Computed values

At the r2SCAN+U+rVV10 level, VSbO4Se (space group P21) shows a density of 5.38 g/cm^3 and a decomposition energy (negative if stable) of 73 meV/atom. At the r2SCAN level, the (11-20) Al2W3N6 surface (space group P6322) shows a γ_surf of 2.86 J/m^2.